Calculations on the (010) surface of Ta3W2Mo3 (space group Immm) (9.0 Å film) with r2SCAN+SOC yield a calculated band gap of 0.00 eV.
With rVV10, we obtain for a thin (101̄0)-oriented layer of CsMo₃Te₃ (about 9 Å thick, with Rb for the outermost Cs) a calculated band gap of 0.00 eV.